Simulation summary

Formula; Symmetry; System; Functional; Remark; Surface energy [J/m²]
Cs8Hg7MnH8F48; Cm; (111) facet; r2SCAN meta-GGA; may be polar; 0.17
ScNi2Ge3; I4/mmm; (001) facet, no spin; r2SCAN meta-GGA; -; 1.22